{"formula": "ReZn4N5", "sg": "I-4", "xc": "HSE06", "total magnetic moment per atom [μ_B/atom]": 0.00}
{"formula": "HoPd2Ge", "sg": "Pnma", "case": "(201) surface", "xc": "r2SCAN", "surface energy per unit area [J m-2]": 1.33}
{"formula": "lanthanum oxyorthosilicate (10-1)", "sg": "P21/c", "xc": "r2SCAN", "E_vac − E_VBM [eV]": 6.00}
{"formula": "Pt11RuTm4", "sg": "P4/m", "xc": "r2SCAN", "modulus of rigidity (G) [GPa]": 87, "elastic modulus (E) [GPa]": 227}
{"formula": "Au3CuPd2Zr2", "sg": "P21/m", "xc": "r2SCAN", "volume [Å^3/atom]": 16.9}
{"formula": "K2Ba2O6", "sg": "I213", "xc": "r2SCAN", "volume [Å^3/atom]": 16.9}
{"formula": "BeZnO2", "sg": "Pna21", "xc": "HSE06", "volume [Å^3/atom]": 9.0}
{"formula": "Sr3Tl4O5", "sg": "P21/m", "xc": "the study of doping limits (r2SCAN+rVV10, against HSE06's band edges)", "lowest Fermi level attainable by p-type doping, referenced to the VBM [eV]": 0.57, "EC − EF at the n-type doping limit [eV]": 0.68, "doping limit (lesser of n-type and p-type) [eV]": 0.57}
{"formula": "InBiF8", "sg": "C2", "xc": "HSE06+D3", "volume [Å^3/atom]": 15.1}
{"formula": "In8Bi", "sg": "I4/mmm", "xc": "r2SCAN+rVV10", "theoretical bandgap energy [eV]": 0.00}
{"formula": "stannite copper cadmium tin selenide", "sg": "I-42m", "xc": "a learned potential, on slabs that it relaxed and DFT didn't", "area-weighted surface energy of the Wulff shape (MLIP-relaxed slabs, no DFT relaxation) [J m-2]": 0.54, "area fraction of the dominant facet family in the Wulff shape (MLIP-relaxed slabs, no DFT relaxation) [%]": 34, "Wulff shape flatness (MLIP-relaxed slabs, no DFT relaxation)": 1.6, "elongation of the equilibrium crystal shape from slabs relaxed with a machine-learned potential rather than DFT": 1, "Wulff shape sphericity (MLIP-relaxed slabs, no DFT relaxation)": 0.91}
{"formula": "CoTaAs", "sg": "Pnma", "xc": "r2SCAN", "mass density [g/cc]": 12.64, "E_hull (compound itself excluded from the hull) [meV atom⁻¹]": 64, "cohesion energy [eV/atom]": 5.56, "density of states at the Fermi level [per eV per atom]": 0.40}